Computed values

PET-MAD-S 1.6 (machine-learned potential) gives hexagonal close-packed Re (under biaxial strain of +1.5% in the (10-10) plane) (remark: without LO-TO splitting) a highest optical phonon frequency at Γ of 118 cm-1.
LDA gives Mg2SrN2 [P-3m1] a mean atomic volume of 13.8 A^3/atom.